Computed values

Formula; Case; Theory; Remark; Result
amorphous In-Ga oxide (In:Ga = 1:1); "Ga atom (bonded to 5 O; 3.22 Å from the defect) at interstitial H (charge +1; as a hydroxyl; nearest metals Ga at 2.5 Å, In at 2.6 Å, Ga at 2.6 Å, Ga at 2.7 Å and In at 2.8 Å)"; HSE06 on r²SCAN geometries; "such values missed their lab check; a learned potential made the glass; includes a lasting rearrangement of the glass"; quadrupole coupling C_Q of ⁷¹Ga -18.4 MHz
the gas-phase ligand exchange ZrH2Cl2 + BH3 → ZrH3Cl + BH2Cl; -; ωB97X-D3(BJ); -; "Zr-Cl distance (reacting bond in the first reactant) 2.32 Å; Zr-Cl Mayer bond order (reacting bond in the first reactant) 1.11; Hirshfeld charge on the Zr in the first reactant 0.67 e; B-H distance (reacting bond in the second reactant) 1.20 Å; B-H Mayer bond order (reacting bond in the second reactant) 0.98; Hirshfeld charge on the B in the second reactant 0.18 e"
reaction H2* → 2 H* on Al/Co-terminated CoAl(110) precovered with 7.7 Cl per nm²; surface cell area 0.91 nm²; harmonic transition-state theory on optB88-vdW//rev-vdW-DF2; "the same calculation in rev-vdW-DF2 missed its lab check on clean surfaces' barriers; it may split as it lands; the program warned about an electronic state"; "log10 of the forward rate constant in s⁻¹ (200 °C) -3.3; log10 of the forward rate constant in s⁻¹ (300 °C) -1.1; log10 of the forward rate constant in s⁻¹ (400 °C) 0.5"
amorphous In-Ga-Zn oxide (In:Ga:Zn = 3:2:1); O atom (bonded to 1 In, 1 Ga and 1 Zn at 1.82 to 2.16 Å), defect-free, quenched sample 4; r²SCAN with semicore states; "such values missed their lab check; a learned potential made the glass"; quadrupole coupling C_Q of ¹⁷O 4.71 MHz